Simulation summary

| compound | symmetry | functional | result |
|---|---|---|---|
| Tm2Ni3Si5 | Ibam, orthorhombic | r2SCAN meta-GGA | interband contribution to ε2 at 0.5 eV 61; interband contribution to ε2 at 0.75 eV 46; interband contribution to ε2 at 1 eV 36; interband contribution to ε2 at 1.25 eV 27; interband contribution to ε2 at 1.5 eV 21; interband contribution to ε2 at 2 eV 17 |
| BiCu3O4 | Pm-3n, cubic | r2SCAN+U | mean net atomic charge of Bi from Bader analysis 1.95 e; mean net atomic charge of Cu from Bader analysis 0.91 e; mean net atomic charge of O from Bader analysis -1.17 e |
| BaCa4Mg | P4/mmm, tetragonal | r2SCAN meta-GGA | saturation magnetisation μ_0M_s 0.001 T; spin polarisation at the Fermi level 25 % |
| AuTeI | P21/c, monoclinic | r2SCAN+rVV10 | nearest-neighbour bond length d(Au–Te) 2.65 Å; nearest-neighbour bond length d(Au–I) 2.70 Å |